- bixbyite diindium trioxide in Ia-3, no. 206, N interstitial, defect charge +3, conc. 1E20 cm-3, temp. 300 K, relaxation-time approx., w/o free-carrier scattering: HSE06 (partly with r²SCAN force constants) + T-matrix and Boltzmann transport (remark: the same calculation in r2SCAN missed its lab check on dopants that give free carriers; the defect's scattering is probably a little low; rough, as an atom is too loosely held to be harmonic) vibrational frequency below which modes carry 50% of the phonon heat flux 1.2 THz, phonon mean free path (MFP) at which cumulative κ reaches 50% of the total 170 nm
- wurtzite aluminium nitride in P63mc, no. 186, complex of a substitutional C impurity at the N site and a substitutional S impurity at the N site, charge +1, spin 1/2, about Cs symmetry, nucleus: Al with 3 N at 1.87 to 1.89 Å and 1 C at 2.03 Å, 2.03 Å from the atom with the most spin: DD-PBE0 on HSE06 geometries aluminum-27 nuclear quadrupole coupling eQV_zz/h 9.29 MHz, Voronoi spin population of the atom 0.071 electrons
- reaction Ru(cymene)(chd)* + O* → Ru(cymene)* + cyclo[CH(O)CH2CH2CHCHCH]* on Ru(10-11), chd: 1,3-cyclohexadiene, cymene: p-cymene: RPBE//rev-vdW-DF2 (remark: the path may rise further; a much lower path may exist; only an estimate, as no saddle converged) activation barrier with respect to the separately adsorbed reactants 1.31 eV
- bare RuAl(110), ordered monolayer of the thiol C11H24S (R-SH → RS* + ½ H2, R = undecyl), 5.32 molecules per nm², 2 per cell: BEEF-vdW on rev-vdW-DF2 geometries (remark: this kind of calculation missed its lab check; r2SCAN+rVV10's magnetism here may be an artefact; such changes were mostly too negative) work function change upon coating -1.32 eV
- bare (010)-oriented β-Ga2O3 surface, C atom (in C5H7O2; bonded to O and 2 C; one of 2 alike) of reacted acetylacetone (enol) (split into C5H7O2 (on Ga) and H (on O)), areal coverage of 0.73 per square nanometer: r²SCAN ΔSCF on r²SCAN+rVV10 geometries (remark: not checked against measurements; the surface is metastable, as it has a lower form; other products may be lower) initial-state part of the C 1s shift (relative to C bonded to O and 2 C in gaseous Hacac, C-O 1.25 Å, C-C 1.43 to 1.50 Å) 1.79 eV
- reaction RhCl3* → RhCl2* + Cl* on Si-terminated MnP-type RhSi(011) (axes b < a < c) precovered with 7.6 CH3 per nm², slab area 1.58 × 10⁻¹⁴ cm² per cell: RPBE//rev-vdW-DF2 (remark: the layer rearranges into a higher form than its reference, and a lower one may exist; the search may have missed a lower arrangement of the layer; the reactant is unbound in this method, so this means little) ETS − EIS, with the adsorbed reactant as initial state 0.12 eV
- Ti3AlC(001)/m-HfO2(001)/Ti3AlC(001) MIM structure, O atom (bonded to 2 Hf at 2.01 to 2.02 Å and 1 Ti at 2.13 Å; 2.9 Å from the defect's centre; 2.1 Å into the monoclinic HfO2(001) from the electrode's outer plane) at interstitial C (0.5 Å outside the electrode's outer plane) in a stack: r²SCAN ΔSCF (remark: atoms' shifts narrowly missed their lab check; one small model of the interface; the stack's own moments are left out; the oxide's binding energies are probably too high) O 1s CEBE (zero at EF, scale calibrated to one measured line) 530.78 eV
- tungsten on the gallium site with added fluorine near the interface of a-HfO2 on a-InGaZnO4, 6.1 angstroms inside the InGaZnO4 (amorphous) from interface 1: HSE (remark: one site in one model; includes a wider rearrangement of the stack; an unsure charge correction; not checked against measurements) binding energy of F relative to interstitial F at 5.0 Å into the amorphous InGaZnO4, positive for bound, EF at the a-InGaZnO4 VBM 0.17 eV, F dissociation energy to interstitial F 5.0 Å into a-InGaZnO4, EF at mid-gap of a-InGaZnO4 0.17 eV, EB, positive when bound, relative to interstitial F 5.0 Å deep in amorphous InGaZnO4, EF = E_CBM of amorphous InGaZnO4 0.17 eV
- Cl at the coincidence boundary between W (001) and TiN (001), 1 solute per 0.80 nm², 8:9 surface unit cell match, twist angle 45°, TiN strain -0.2% and -0.2%: GGA-PBEsol (remark: the same calculation in r2SCAN missed its lab check; an idealized interface, with no sites tried inside the TiN; a lower, rearranged form isn't counted) Rice-Wang change in work of separation per solute atom, solute on the W fracture surface (negative if embrittling) -3.38 eV
- Ti_Ga point defect close to the interface of amorphous Al2O3 on amorphous InGaZnO4, 0.5 Å into the amorphous InGaZnO4 from interface 2, at a site bonded to 5 O, Fermi level at the VBM of amorphous InGaZnO4, against hcp Ti and α-Ga: HISS (remark: one site in one model; a hybrid's energy for a metal is a doubtful reference; not checked against measurements) formation energy (q = +1) -7.29 eV, formation energy (q = 0) -3.63 eV
- indium gallium zinc oxide in P2/m, no. 10, complex of a substitutional N impurity at the O site and a substitutional W impurity at the In site, Ga and Zn ordered in rows, charge +1, spin 1/2, on the In site with 6 O at a mean 2.19 Å and the O site with 1 Ga and 3 In at a mean 2.15 Å, about Cs symmetry, nucleus: W with 1 N at 1.80 Å and 5 O at 2.02 to 2.33 Å, part of the defect and with the most spin: r²SCAN on HSE06 geometries (remark: transition-metal guests' couplings missed their lab check; sensitive to the k-mesh; rough, as it's sensitive to the k-mesh; the orbital term is left out, and may be large; the isotropic part lacks core polarization; in a test radical the isotropic part was over 25% off the all-electron value) axial hyperfine parameter b for ¹⁸³W (with A∥ = a + 2b) -27.5 MHz
- Si-Si bond cleavage in SiH(SiH3)2-SiH3 (a cluster model of silicon) by HF in aqueous solution, microsolvated by 2 additional H2O, c(etchant) = 1 mol/L, direct path without an adduct: ωB97M-V/C-PCM//B3LYP-D4 (remark: this method missed its lab check; the change with temperature is unreliable) log10 of the per-bond transition state theory rate in s⁻¹ at 80 °C in 1 M etchant -10.9